Simulation summary

| Crystal | System | Theory | Remark | Result |
|---|---|---|---|---|
| an O vacancy in amorphous Ga-Zn oxide (Ga:Zn = 1:2) | 156-atom sample no. 5 | DD-PBE0 | a learned potential made the glass; not checked against measurements | migration energy for long-range transport measured from the global-minimum site, charge state +2 1.61 eV |
| H interstitial in 2:2:1 (In:Ga:Zn) amorphous In-Ga-Zn oxide | averaged over samples | r2SCAN | a learned potential made the glass; the activation energy is too high, to judge by measurements | migration energy for long-range transport measured from the global-minimum site, charge state +1 1.33 eV |
| oxygen vacancy (V_O) in amorphous indium gallium zinc oxide with In:Ga:Zn = 2:3:1 | 174-atom cell, configuration 4 | HSE06 | a learned potential made the glass; not checked against measurements; corrected for the glass's own relaxation | migration energy for long-range transport measured from the global-minimum site, charge state +2 1.25 eV |
| oxygen vacancy (V_O) in amorphous indium gallium zinc oxide with In:Ga:Zn = 4:2:3 | averaged over samples | HSE06 (relaxed in HSE06) | a learned potential made the glass; not checked against measurements | migration energy for long-range transport measured from the global-minimum site, charge state +2 1.45 eV |
| an O vacancy in amorphous In-Zn oxide (In:Zn = 2:1) | 168-atom sample no. 1 | HSE06 | a learned potential made the glass; not checked against measurements | migration energy for long-range transport measured from the global-minimum site, charge state +2 0.90 eV |
| an O vacancy in amorphous In-Ga-Zn oxide (In:Ga:Zn = 5:1:3) | 168-atom sample no. 6 | HSE06 | a learned potential made the glass; not checked against measurements | migration energy for long-range transport measured from the global-minimum site, charge state +2 1.35 eV |
| interstitial H in a-InGaZnO4 cooled at a rate of 3 K ps⁻¹ | 168-atom cell, configuration 2 | r2SCAN | a learned potential made the glass; the activation energy is too high, to judge by measurements | migration energy for long-range transport measured from the global-minimum site, charge state +1 1.32 eV |
| interstitial H in amorphous In-Ga oxide (In:Ga = 3:1) | 180-atom sample no. 1 | HSE06 (relaxed in HSE06) | a learned potential made the glass; the activation energy is too high, to judge by measurements | migration energy for long-range transport measured from the global-minimum site, charge state +1 1.33 eV |